First-principles data

With r2SCAN meta-GGA, we obtain for chalcopyrite cadmium silicon arsenide (I-42d) a single-crystal elastic constant C11 of 105 GPa, a single-crystal elastic constant C12 of 49.5 GPa, a single-crystal elastic constant C13 of 54.9 GPa, a single-crystal elastic constant C33 of 88.6 GPa, a single-crystal elastic constant C44 of 47.6 GPa and a single-crystal elastic constant C66 of 43.5 GPa.
Calculations on rhombohedral SrCoSi2 (R-3m) with r2SCAN meta-GGA yield a single-crystal elastic constant C11 of 206 GPa, a single-crystal elastic constant C12 of 72.4 GPa, a single-crystal elastic constant C13 of 36.2 GPa, a single-crystal elastic constant C33 of 135 GPa, a single-crystal elastic constant C44 of 48.9 GPa and a single-crystal elastic constant C14 of 24.9 GPa.